Calculated properties

Within r2SCAN, an O atom (bonded to 1 In, 2 Ga and 1 Zn; 2.77 Å from the defect) at an O vacancy holding one H (charge +1; as H on metal; the missing O was bonded to 1 In and 2 Ga; nearest metals Ga at 1.8 Å, In at 1.9 Å, Ga at 2.8 Å, Ga at 3.3 Å and Ga at 3.4 Å) in amorphous In-Ga-Zn oxide (In:Ga:Zn = 2:3:1) (remark: not checked against measurements; a learned potential made the glass; without the cell's charged background, about 0.2 eV higher per unit of positive charge; with the core hole its sign may differ) is found to have an O 1s binding energy shift in the initial-state approximation, relative to the O mean in the pristine film of 0.71 eV and an O 1s binding energy shift without final-state effects, relative to the same atom in the absence of the defect of 0.22 eV.
a vacant O site with NH introduced, near the interface of amorphous HfO2 on amorphous SiO2 (1.2 Å into the amorphous HfO2 from interface 1) was studied in r2SCAN (remark: one site in one model; not checked against measurements), where its E_b (positive if bound) relative to an isolated NH radical at fixed charge 0 equals 7.05 eV and its energy released on capture of a gas-phase NH radical (E_F = E_VBM + E_g in amorphous HfO2) equals 7.05 eV.
O2 adsorbed on graphite(0001) (coverage 0.77 per nm², intact) was studied in rev-vdW-DF2//r2SCAN+rVV10 (remark: not checked against measurements), where its adsorption energy, defined as E(adsorbate/surface) − E(surface) − E(free adsorbate) equals -0.12 eV.
Within r2SCAN+rVV10, F adsorbed on clean Ag(111), coverage 27.8 nm⁻² (0.86 nm² cell) (remark: a rebuilt layer, which a real surface needn't reach) is found to have a ⟨Q_Bader⟩ for added F bound to 5 Ag, the highest of which is more than 0.6 Å above it of -0.72 e and a ⟨d(F–Ag)⟩ for added F with 5-fold Ag coordination and at least one bonded Ag more than 0.6 Å above it of 2.408 Å.
The C_Ge defect in ordered GeSe0.25S0.75 [P-1, triclinic] (an ordered alloy, on the 2i site with 2 S + 1 Se neighbours at a mean 2.47 Å) was studied in r2SCAN+rVV10, where its r_min(C–S), charge state q = -1 equals 1.71 Å, its off-center distance of the C dopant, charge state -1 equals 1.49 Å, its r_min(C–S), charge state q = -2 equals 1.72 Å and its off-center distance of the C dopant, charge state -2 equals 1.37 Å.
The band of the rock of NH2 bonded to Si (6 modes per cell) at the reacting site before the step N-H* + HfCl4 → N-HfCl3* + HCl on β-phase Si3N4 (10-10) surface with areal densities of 4.5 NH2/nm² and 4.5 NH/nm² (1.3 nm² cell) was studied in r2SCAN+rVV10 (remark: not checked against measurements), where its absolute IR intensity A per cell (E-field perpendicular to the surface) equals 4.4 km/mol.
Ti(NMe2)4 adsorbed on fluorinated rutile SnO2(110), with 4.7 terminal F and 4.7 bridging F per nm² (coverage 0.78 per nm², reacted: its Ti on 2 F, rearranged, and in the adsorbate 1 Ti-N bond opened and 1 N-N bond formed) was studied in rev-vdW-DF2//r2SCAN+rVV10 (remark: not checked against measurements; electrons probably enter the slab's conduction band, so it's sensitive to the cell and method; depends on the slab's thickness; other products may be lower), where its reactive adsorption energy from the gas (negative if exothermic) equals -3.20 eV.
An O atom (bonded to 3 Co of the surface) of the adsorbed product of the step OMe* → O* + CH3* (earlier: OMe is adsorbed alone) on clean Co(0001) (coverage 1.19 per nm²) was studied in RPBE ΔSCF on r2SCAN+rVV10 geometries (remark: the product may have lower forms), where its O 1s core-level binding energy relative to E_F (calibrated against one experimental peak) equals 529.42 eV.
Al on Si's site next to As on Si's site in α-quartz SiO2 [P3221] (net spin 0 μB at charge 0 and 1 μB at charge -1) was studied in HISS (remark: one charge is never the lowest (negative U); this method missed its lab check), where its trap level E_t − E_v (0/1-) equals 6.53 eV and its trap depth E_c − E_t (0/1-) equals 2.44 eV.
Within ωB97M-V/SMD//B3LYP-D4, hydrolysis of the Si–O bond in the SiO2 cluster model Si(OSiH3)(OH)2-OSiH3 by H2O in aqueous solution (1 further explicit water, in pure water, associative path) (remark: this method missed its lab check; the change with temperature is unreliable) is found to have a Δ‡G at 80 °C (greatest increase from the reactants or any preceding local minimum) of 122.5 kJ/mol, a log₁₀(k_TST/s⁻¹) per bond (pure H₂O, 80 °C) of -5.2, a Δ‡G at 160 °C (greatest increase from the reactants or any preceding local minimum) of 137.1 kJ/mol and a log₁₀(k_TST/s⁻¹) per bond (pure H₂O, 160 °C) of -3.6.
H_i in amorphous InGaZnO4 generated with a cooling rate of 270 K/ps (Fermi level at the conduction band minimum, against ½H2) was studied in DD-PBE0 (remark: a learned potential made the glass; the activation energy is too high, to judge by measurements), where its sample-to-sample standard deviation of the sum of the lowest formation energy and the long-range migration barrier, charge state +1 equals 0.17 eV.
The W_Ga defect in ordered Ga0.75Al0.25P [P-43m, cubic] (an ordered alloy, with the pure elements as reservoirs) was studied in rev-vdW-DF2 with HSE06 band edges (remark: not checked against measurements), where its formation energy for E_F in the middle of the band gap equals 3.24 eV and its most stable charge state with the Fermi level at midgap equals 0.00 e.
an Ag atom dissolved interstitially in amorphous Al3O3N (mean over cells' lowest sites) was studied in r2SCAN (remark: not checked against measurements; a learned potential made the glass), where its trap level E_t − E_v (1+/1-) equals 2.82 eV.
Within r2SCAN + transition-state theory with a kT/h prefactor, a Si dangling-bond trap with three C back-bonds near the nitridated SiO2/4H-SiC interface on the polar faces (0.7 Å into the 4H-SiC from interface 1, the Si face, (0001), of 4H-SiC against nitrided SiO2, total charge 0, reaction: Si• + NH3 → Si-NH2 + H) (remark: one path at one site in one model; the bonds that change differ from those named; not checked against measurements) is found to have a log10(k_rev/s⁻¹) with zero-point energy correction at 125 °C of 8.8 and a log10(k_rev/s⁻¹) with zero-point energy correction at 400 °C of 10.7.
the gas-phase dissociative ionization e⁻ + SbCl3(NHMe2) → SbCl2(NHMe2)⁺ + Cl + 2 e⁻ was studied in r2SCAN-D4//ωB97X-D3(BJ) (remark: not checked against measurements), where its reaction threshold energy from thermochemistry at 0 K equals 9.64 eV.
Within transition-state theory on RPBE//r2SCAN+rVV10, the reaction H* + H* → H2(g) (recombinative desorption) at two top atoms that face each other across a trough (Al-H and N-H) on otherwise clean AlN(10-10) (1.23 nm² cell) (remark: r2SCAN+rVV10 missed its lab check on barriers) is found to have a log10 of the rate coefficient for crossing the barrier, in s⁻¹, at 1100 °C of 9.1, a log10 of the rate coefficient for crossing the barrier, in s⁻¹, at 1350 °C of 9.7 and a log10 of the rate coefficient for crossing the barrier, in s⁻¹, at 1600 °C of 10.2.
N2 on acac-precovered Mo(110) (2.3 acac/nm²) (1.75 nm² cell, acac: acetylacetonate) was studied in rev-vdW-DF2 (remark: this method missed its lab check on clean surfaces; the layer rearranges into a higher form than its reference, and a lower one may exist; the layer has a lower arrangement that the search missed; the clean surface's cell may differ in width), where its ΔE_ads relative to the clean surface (positive = weaker adsorption) equals 0.36 eV.
The etch step *GeF + *O + HF(g) + HF(g) → *GeF-F + *O-H + HF(g) (HF splitting its H-F bond over GeF and O, with a second HF as the proton's relay) on fluorinated tetragonal (rutile) GeO2(110) with surface densities of 5.6 nm⁻² terminal F and 5.6 nm⁻² bridging F (1.07 nm² cell) was studied in rev-vdW-DF2//r2SCAN+rVV10 (remark: not checked against measurements; other bonds change too; sensitive to the slab's thickness), where its ΔE (separated reactants → separated products) equals 1.14 eV, its reaction energy ΔE_r (free reactants to adsorbed products, desorption excluded) equals 0.95 eV and its energy required to desorb the volatile reaction product equals 0.19 eV.
Ti(C6H6)2 adsorbed on Si/Ti-terminated C54-TiSi2(131) (axes a < b < c) was studied in detailed balance with unit sticking on r2SCAN+rVV10//rev-vdW-DF2 (remark: the same calculation in rev-vdW-DF2 missed its lab check on binding energies), where its log10 k_des(200 °C) in s⁻¹ equals 1.6, its log10 k_des(300 °C) in s⁻¹ equals 4.2 and its log10 k_des(400 °C) in s⁻¹ equals 6.0.
Within r2SCAN on HSE06 geometries, the N_B–N_B center in h-boron nitride (at the measured lattice, charge -1, spin 1/2, about C1 symmetry, nucleus: N with 1 N at 1.40 Å and 1 B at 1.41 Å, 2.21 Å from the atom with the most spin) (remark: a lower, rearranged state exists) is found to have a C_Q(¹⁴N) of 5.16 MHz and a Voronoi spin population of the atom of 0.222 electrons.
The Co_La defect in hexagonal lanthanum oxide (net spin 6 μB at charge +2 and 5 μB at charge +1) was studied in HISS (remark: the same atoms are lower as another defect; the spin is unsure; a lower electronic state was found; such values missed their lab check), where its E_rel (q = +2, from the q = +1 geometry) equals 1.15 eV, its Huang-Rhys parameter for charge state +2, from the relaxed geometry of charge state +1 equals 42, its 1D effective phonon energy ħΩ, charge +2, +2/+1 CCD equals 23 meV, its E_rel (q = +1, from the q = +2 geometry) equals 1.24 eV, its Huang-Rhys parameter for charge state +1, from the relaxed geometry of charge state +2 equals 41 and its 1D effective phonon energy ħΩ, charge +1, +2/+1 CCD equals 26 meV.
NbC [Fm-3m] (in tension along [110], other stresses relaxed) was studied in r2SCAN (remark: not checked against measurements; in r2SCAN an instability sets in before the peak), where its nominal tensile strain at the stress maximum equals 40 %.
one Ar atom on free-standing monolayer 1H-MoSe2 with one Se vacancy in the upper face was studied in transition-state theory on rev-vdW-DF2 on r2SCAN+rVV10 geometries (remark: not checked against measurements; bonds of the sheet break open; new bonds form within the sheet; rough, by a factor of ten or more; no tunnelling), where its decadic logarithm of the sheet penetration rate (s⁻¹ per opening, from free gas at 1 bar, 25 °C) equals -127.6 and its decadic logarithm of the sheet penetration rate (s⁻¹ per opening, from free gas at 1 bar, 400 °C) equals -53.2.
Within rev-vdW-DF2, solid Y(C10H10F7O2)3(bipy) (C10H10F7O2 has SMILES CC(C)(C)C(=O)C=C([O-])C(F)(F)C(F)(F)C(F)(F)F) (molecular crystal, space group P21/c, 4 formula units per primitive cell, hypothetical packing copied from the Dy analogue) (remark: this method missed its lab check on differences between like compounds; this functional's sublimation energies depend on the pseudopotentials) is found to have an energy of sublimation in the static-lattice approximation of 193.0 kJ/mol, a heat of sublimation at 298 K (approximated as static energy − 2RT) of 188.0 kJ/mol, a rigid-molecule static sublimation energy (in-crystal molecular geometry) of 214.7 kJ/mol and a ΔE_intra (crystal conformation → relaxed gas-phase conformation) of -21.8 kJ/mol.